First-principles data

Fe5Cr2 (I4/mmm) by r²SCAN => ΔEf 0.14 eV atom⁻¹
AlGa2Te4 (I-42m) by HSE06 (remark: doubtful: it includes the strain energy of another functional's geometry) => ΔEf -0.37 eV atom⁻¹
NiAu2CuSn2 (Immm) by PBEsol => ΔEf -0.15 eV atom⁻¹
Ba2Cd (I4/mmm) by PBEsol+SOC => ΔEf -0.23 eV atom⁻¹
Pd2MoGe3 (Pmc2_1) by r²SCAN+SOC (remark: doubtful: it includes the strain energy of another functional's geometry) => ΔEf -0.32 eV atom⁻¹
SnAuSb (R3) by SCAN (remark: doubtful: it includes the strain energy of another functional's geometry) => ΔEf -0.10 eV atom⁻¹
Ti2WCo3Al3 (Amm2) by PBEsol => ΔEf -0.25 eV atom⁻¹
Sc6AsP2Sb3 (C2/m) by r²SCAN+SOC => ΔEf -1.38 eV atom⁻¹
Ti3TaNb2Hf2C8 (P1) by LDA (remark: doubtful: it includes the strain energy of another functional's geometry) => ΔEf -0.90 eV atom⁻¹
RhBa2 (P4_2/mnm) by r²SCAN => ΔEf -0.17 eV atom⁻¹
TiTaMo4 (Cmmm) by PBEsol => ΔEf -0.18 eV atom⁻¹
CuCdSr4P2As2 (Cm) by r²SCAN => ΔEf -1.04 eV atom⁻¹
PbInClI2 (Cmcm), two-dimensional crystal, 1 monolayer by rVV10 => ΔEf -0.87 eV atom⁻¹
Mo3Zn2O8 (P6_3mc) by SCAN+rVV10 (remark: doubtful: it includes the strain energy of another functional's geometry) => ΔEf -2.00 eV atom⁻¹
Ru3V (P6_3/mmc) by PET-OMat-S (machine-learned potential) => ΔEf -0.09 eV atom⁻¹
CuIrMg3 (Cmcm) by optB86b-vdW (remark: doubtful: it includes the strain energy of another functional's geometry) => ΔEf -0.22 eV atom⁻¹
CuNiLaCa (Amm2) by r²SCAN => ΔEf -0.16 eV atom⁻¹
SnNbS3Se (Ima2) by HSE06 (remark: doubtful: it includes the strain energy of another functional's geometry) => ΔEf -0.67 eV atom⁻¹
AlRhIrW (I4/mmm) by PBEsol => ΔEf -0.63 eV atom⁻¹
ordered HfSe1.25Te0.75 (Pm), two-dimensional crystal, 1 monolayer by rVV10 => ΔEf -0.97 eV atom⁻¹
ordered HfSe1.2Te0.8 (Cm) by rVV10 => ΔEf -1.06 eV atom⁻¹
Sn3Cd5S8 (Pmm2) by SCAN+rVV10 (remark: doubtful: it includes the strain energy of another functional's geometry) => ΔEf -0.59 eV atom⁻¹
palladium phosphide sulfide (P2_13) by PET-OMat-S (machine-learned potential) => ΔEf -0.38 eV atom⁻¹
NbCa2N3 (C2/c) by PET-MAD-S 1.6 (machine-learned potential) => ΔEf -1.44 eV atom⁻¹
ZrICl (C2/m) by r²SCAN+D3(BJ) => ΔEf -1.64 eV atom⁻¹
HfZr3N4 (C2/m) by PBEsol => ΔEf -1.98 eV atom⁻¹
CrMo2W (F-43m) by r²SCAN-L (remark: doubtful: it includes the strain energy of another functional's geometry) => ΔEf 0.06 eV atom⁻¹
AlCo2Mo (P4/mmm) by HSE06 (remark: doubtful: it includes the strain energy of another functional's geometry) => ΔEf 0.01 eV atom⁻¹
RaMnSbF (P4/nmm) by PBEsol (remark: not the ground state) => ΔEf -1.54 eV atom⁻¹
CuCaO2 (Cmmm) by PBEsol => ΔEf -1.77 eV atom⁻¹
AgNiCo3Nb (R3m) by r²SCAN (remark: doubtful) => ΔEf 0.02 eV atom⁻¹
ordered Cs0.5Rb1.5TeCl4Br2 (P-4m2) by PBEsol => ΔEf -1.31 eV atom⁻¹